Calculated properties

## Mg5Hg3S5Se3 (#156)
PET-MAD-S 1.6 (machine-learned potential) results
shear modulus (VRH average): 16.98 GPa
Hill Young's modulus EH: 46.00 GPa
C11: 75.96 GPa
C12: 45.17 GPa
C13: 36.36 GPa
C33: 86.01 GPa